Simulation summary

HSE gives rhombohedral PbSnTe₂ [#160] (under uniaxial strain of -2.4% in the [11̄00] direction) an a of 4.377 Å, a cell parameter along the c axis of 24.70 Å, a ρ of 6.949 g/cm^3, a mean NN distance of 3.034 Å, a minimum first-shell distance around Te of 3.000 Å and a longest Te–X distance (X = first-shell neighbor) of 3.395 Å.

r²SCAN gives AgCuGa2S2Te2 [C2] an enthalpy of formation of -0.46 eV/atom.

GGA-PBEsol gives hexagonal AuHfZn₄ [#191] a mean atomic volume of 15.5 A^3/atom.

MACE-MPA-0 (machine-learned potential) gives tetragonal Pd₂PtSc [#123] an enthalpy of formation of -0.92 eV/atom.

DFT-LDA gives trigonal AsBInP [#156] an enthalpy of formation of 0.14 eV/atom.

r²SCAN predicts that trigonal C₄HfSn₂Ti [#156] (-2% (112̄0) biaxial strain) has a theoretical direct band gap of 1.490 eV.

HSE gives monoclinic Cs₂HgPo₂ [#12] (under uniaxial strain of +1% in the [001] direction) a theoretical direct band gap of 1.834 eV.

rev-vdW-DF2 gives TiPtS2Se2 [P-3m1] a lowest ω_opt(Γ) (< 0 if imaginary) of 38.14 1/cm.

HSE gives PdIn2 [I4/mcm] (+1.6% biaxial strain in the (100) plane, other dimensions held) (remark: without LO-TO splitting) a highest-frequency Γ mode without LO–TO splitting of 175 1/cm.

HSE gives NiAl3 [C2/m] (+2% uniaxial strain along [100]) (remark: doubtful: it relaxed to a cell whose proportions differ from the given one's by over 8%) a lowest ω_opt(Γ) (< 0 if imaginary) of 98.68 1/cm.

GGA-PBEsol gives orthorhombic Si₆Ta₂W [#21] a lowest ω_opt(Γ) (< 0 if imaginary) of 121.9 1/cm, an electron-phonon coupling constant λ of 0.305 and an electron MFP at 300 K of 8.013 nm.

GGA-PBEsol gives In2AlPAs2 [Cm] an electron effective mass of 0.05 m₀.

HSE predicts that ReB2-type ruthenium diboride (under uniaxial strain of +2% in the [0001] direction) (remark: doubtful) has a strain-induced change in total energy of 9.303 meV per atom.

MACE-MPA-0 (machine-learned potential) predicts that ZrAl3-type Pd3In [I4/mmm] has a lowest ω_opt(Γ) (< 0 if imaginary) of 85.73 1/cm.

r²SCAN predicts that B2PAs [P-4m2] (remark: without LO-TO splitting) has a highest-frequency Γ mode without LO–TO splitting of 767 1/cm.

HSE predicts that tetragonal FeZnZr₂ [#123] has a total magnetic moment per atom of 0.17 μB/atom.